Computed values

r2SCAN+U gives tetragonal BaAu2O4 (I4_1/a) an E_form of -1.30 eV per atom.